[GGA-PBE] ScPb2TaO6 (Amm2): lowest zone-centre optic mode frequency (negative when imaginary) = 43.75 cm⁻¹
[PET-OMat-S (machine-learned potential)] HfCrN2 (P4/mmm): lowest zone-centre optic mode frequency (negative when imaginary) = 117.6 cm⁻¹
[GGA-PBEsol] BiVO4 (bismuth orthovanadate) (Cmmm): lowest zone-centre optic mode frequency (negative when imaginary) = -415.1 cm⁻¹
[GGA-PBEsol] HfZr (P-6m2), (0001) biaxial strain, ε∥ = +3%, ε⊥ = 0: lowest zone-centre optic mode frequency (negative when imaginary) = 85.28 cm⁻¹
[PET-OMAD-S+D3(BJ) (machine-learned potential)] Bi4Te2Se (R-3m), uniaxial [1-100] strain of +0.8%: lowest zone-centre optic mode frequency (negative when imaginary) = 37.70 cm⁻¹
[MACE-MPA-0 (machine-learned potential)] CaH2O2, atomically thin sheet: lowest zone-centre optic mode frequency (negative when imaginary) = 250.5 cm⁻¹
[SevenNet-l3i5 (machine-learned potential)] ScInGa2O6 (R3): lowest zone-centre optic mode frequency (negative when imaginary) = 139.4 cm⁻¹
[MACE-MPA-0 (machine-learned potential)] YAl3O6 (R3): lowest zone-centre optic mode frequency (negative when imaginary) = 160.6 cm⁻¹